First-principles data

| crystal | system | method | remark | average length of the bonds undergoing the stretching vibration [Å] |
|---|---|---|---|---|
| α-cristobalite SiO2(101) slab bearing 4.9 single silanols (≡Si-OH) per square nanometer of surface | band of the O-H stretch of hydrogen-bonded OH bonded to Hf and Si (one mode per cell) at the reacting site after the step O-HfCl3* + H2 → O-HfHCl2* + HCl (earlier: HfCl4 binds at O-H and loses Cl as HCl), simulation cell of 1.6 nm² | PBEsol | the product may have lower forms | 1.001 |